First-principles data

formula; space group; system; functional; remark; result
Ba1 Be1 H1 P1(11-20); P3m1; 17.9 Å thick film; DFT (r2SCAN); -; EA 2.05 eV
Al4 O7 Sr1; C2/c; potassium-on-strontium substitution (KSr), 1 out of 4; DFT (PBEsol); -; "cell spin magnetic moment 1 μB; maximum local spin moment 0.328 μB"
Ag1 Y2; P-62m; -; rMS-RPBEl; -; D(E) averaged from about 0.4 eV below to about 0.4 eV above EF 0.874 states/eV per atom
N6 Sc1 Ti5; C2/m; neutral vacancy on the nitrogen sublattice (VN) (site 2 of 2), simulation box of 36 atoms; DFT (LDA); -; D(E) averaged from about 0.4 eV below to about 0.4 eV above EF 0.389 states/eV per atom
C6 Hf7 N2 Ti1; Cm; neutral vacancy on the nitrogen sublattice (VN) (site 1 of 2), 32-atom simulation cell, with respect to the elemental phases; rMS-RPBEl; doubtful: it includes the strain energy of another functional's geometry; defect formation enthalpy ΔHf 3.11 eV
Hf1 Mg1 Sn2; R-3m; -; hybrid DFT (HSE06); -; calculated band gap 0.00 eV
Ag1 B1 Rh4 Sc2 Zn1; I4mm; -; PBEsol+DMFT; -; "largest long-lived d-shell local moment in the paramagnetic state 0.027 μB; max. d-shell μ_inst 1.162 μB; quasiparticle mass enhancement 1.051"
As4 La2 Ni3 Pd1; P-4m2; neutral palladium-on-nickel antisite (PdNi) (4-fold site), 30-atom simulation cell, with respect to the elemental phases; hybrid DFT (HSE06); doubtful: it includes the strain energy of another functional's geometry; defect formation enthalpy ΔHf -0.79 eV
Cl2 Cs1 F2 K1; I4mm; barium-on-cesium substitution (BaCs), 1 out of 5; DFT (r2SCAN); -; "cell spin magnetic moment 1 μB; maximum local spin moment 0.456 μB"
Pt3 S2 Se8 Ta2; C2/m; sheet, 1 layer thick; rVV10; -; D(E) averaged from about 0.2 eV below to about 0.2 eV above EF 0.267 states/eV per atom
Au1 K5 O2 Pt1; P4/mmm; neutral vacancy on the potassium sublattice (VK) (14-fold site), 36-atom simulation cell, with respect to the elemental phases; r2SCAN+D3(BJ); -; defect formation enthalpy ΔHf 1.38 eV
As1 C2 Hf4 In1; P-6m2; -; DFT (r2SCAN); -; volume per atom 16.7 Å^3/atom
behoite (BeH2O2); -; arsenic-on-oxygen substitution (AsO) (site 2 of 2), 1 out of 16; DFT (PBEsol); -; cell spin magnetic moment 1 μB
Lu2 Mn1 Se4; Fd-3m; sulfur-on-selenium substitution (SSe), 6.25% S doping; hybrid DFT (HSE06); -; "calculated largest Eg near the Fermi energy 1.769 eV; calculated E_LUMO − E_HOMO 1.769 eV; cell spin magnetic moment 20 μB; maximum local spin moment 4.584 μB"
Al2 B3 N5; I-4m2; silicon-on-boron substitution (SiB) (site 2 of 2), 6.67% Si doping; DFT (PBEsol); -; "calculated largest Eg near the Fermi energy 2.438 eV; calculated E_LUMO − E_HOMO 0.000 eV"
Ba4SbSe2Br; I4/mmm; neutral Br vacancy, 32-atom cell; DFT (PBEsol); -; "average outward displacement of the defect's nearest neighbors -0.020 Å; greatest distance moved by any host atom 0.031 Å"